Computed values

Task: estimate the DFT (r2SCAN) result for Ca2GaRhO5 [Cmc21] (at 300 K).
Answer: median group velocity v_g of the heat carriers in the direction of maximum thermal conductivity 2.7 km/s and median τ of heat-carrying phonons along the κ_max direction 3.8 ps

Q: What does r²SCAN+rVV10 give for InGeTe3 [R-3] (at a temperature of 600 K)?
A: The median group velocity v_g of the heat carriers in the direction of maximum thermal conductivity is 1.5 km/s and the median τ of heat-carrying phonons along the κ_max direction is 6.8 ps.

Task: estimate the DFT (r2SCAN) result for TaAgTeO6 [P-31c] (at a temperature of 600 K).
Answer: median velocity of phonons carrying heat along the worst-conducting direction 1.2 km/s and median lifetime of heat-carrying phonons along the direction of lowest thermal conductivity 2.8 ps

Task: estimate the r²SCAN+rVV10 result for CrAlS3 [Cmc21] (at a temperature of 300 K).
Answer: median velocity of phonons carrying heat along the worst-conducting direction 1.9 km/s and median lifetime of heat-carrying phonons along the direction of lowest thermal conductivity 65 ps

Task: estimate the r²SCAN+rVV10 result for xilingolite (Bi2Pb3S6) (at a temperature of 300 K).
Answer: median group velocity v_g of the heat carriers in the direction of maximum thermal conductivity 1.1 km/s and median τ of heat-carrying phonons along the κ_max direction 3.9 ps

Task: estimate the DFT (r2SCAN) result for potassium dithioferrate (KFeS2) [C2/c] (at a temperature of 300 K).
Answer: median velocity of phonons carrying heat along the worst-conducting direction 1.3 km/s and median lifetime of heat-carrying phonons along the direction of lowest thermal conductivity 4.1 ps

Q: What does DFT (r2SCAN) give for La2NSeF [C2/m] (at a temperature of 600 K)?
A: The median velocity of phonons carrying heat along the worst-conducting direction is 1.3 km/s and the median lifetime of heat-carrying phonons along the direction of lowest thermal conductivity is 6.9 ps.

Task: estimate the DFT (r2SCAN) result for Cu2PO4 [P-1] (at 300 K).
Answer: median group velocity v_g of the heat carriers in the direction of maximum thermal conductivity 1.7 km/s and median τ of heat-carrying phonons along the κ_max direction 1.7 ps

Task: estimate the DFT (r2SCAN) result for GePO4F [Pnma] (at a temperature of 300 K).
Answer: median velocity of phonons carrying heat along the worst-conducting direction 2.5 km/s and median lifetime of heat-carrying phonons along the direction of lowest thermal conductivity 16 ps

Q: What does DFT (r2SCAN) give for monoclinic zinc tungstate (at a temperature of 600 K)?
A: The median group velocity v_g of the heat carriers in the direction of maximum thermal conductivity is 2.2 km/s and the median τ of heat-carrying phonons along the κ_max direction is 1.8 ps.

Task: estimate the r²SCAN+rVV10 result for SnInTe [R-3m] (at a temperature of 300 K).
Answer: median group velocity v_g of the heat carriers in the direction of maximum thermal conductivity 1.2 km/s and median τ of heat-carrying phonons along the κ_max direction 44 ps

Q: What does DFT (r2SCAN) give for gamma-triphosphorus pentanitride (at a temperature of 300 K)?
A: The median group velocity v_g of the heat carriers in the direction of maximum thermal conductivity is 6.4 km/s and the median τ of heat-carrying phonons along the κ_max direction is 10 ps.